crystal  symmetry  system  method  result
HfMoNb2  No. 123  -  TM  mean density of states in a window of roughly ±0.2 eV centred on EF 1.248 states/eV per atom; Fermi velocity averaged over the Fermi surface 4.042 10⁵ m/s
Co2Hf3Rh  No. 65  (100) surface plane, d_slab = 9.0 Å  DFT (r2SCAN)  mean density of states in a window of roughly ±0.2 eV centred on EF 0.580 states/eV per atom
HfTa2Mn3  -  (110) film, about 9 Å thick  DFT (r2SCAN)  mean density of states in a window of roughly ±0.2 eV centred on EF 0.704 states/eV per atom; spin polarization around the Fermi energy -46.03 %; max. atomic spin moment ms 2.982 Bohr magnetons
Cu4ScZr3  No. 123  (110) surface plane, d_slab = 6.8 Å  DFT (r2SCAN)  mean density of states in a window of roughly ±0.2 eV centred on EF 1.085 states/eV per atom